Computed values

When In4N2AsSb [P3m1, no. 156] is calculated with MACE-MPA-0 (machine-learned potential), the formation energy from the elements is 0.18 eV/atom.
When Fe2Co3PtNi2 [Cmmm] is calculated with PET-OMat-S (machine-learned potential) (remark: without LO-TO splitting), the ω_max(Γ) is 261 cm⁻¹.
When Pd2Pt2Ba2As3 [I-4m2, no. 119] is calculated with PET-MAD-S 1.6 (machine-learned potential), the volume is 22.0 A^3/atom.
When HfSrS3 [I4/mcm, no. 140] is calculated with PBEsol, the formation energy from the elements is -1.82 eV/atom.
We ran EAM (force field) on Ta2W5 [C2/m] (+1% biaxial strain in the (001) plane) and found that its volume is 16.6 A^3/atom.
When Mo3Al2 [P4/mbm] is calculated with PBEsol (remark: doubtful: two programs disagree under PBEsol), the imaginary refractive index (589 nm) is 2.528 and the imaginary refractive index (193 nm) is 1.621.
We ran MACE-MPA-0 (machine-learned potential) on BiIn2Sb [P2_1/m, no. 11] (-0.75% biaxial strain in the (100) plane) and found that its strain energy is 0.485 meV per atom and its mean in-plane stress σ∥ (positive = tensile) is -0.324 GPa.
When B2 HfNi [Pm-3m, no. 221] is calculated with LDA (remark: doubtful: it includes the strain energy of another functional's geometry), the total energy with respect to the P31m structure is 4.440 meV per atom.